Computed values

GaSiAs (010) (space group Imm2); DFT-r2SCAN; ionization potential: 5.06 eV
Rb₃AsSe₄ (010) (space group Pnma); DFT-r2SCAN; ionization potential: 4.09 eV